Calculated properties

bismuth-I, (11-20) biaxial strain, ε = -1.6% / r2SCAN meta-GGA / frequency of the lowest Γ-point optical mode (negative values denote imaginary frequencies) 83.71 cm⁻¹
V4N2PAs in P-6m2 / PBEsol+DMFT / theoretical band gap E<sub>g</sub> 0.00 eV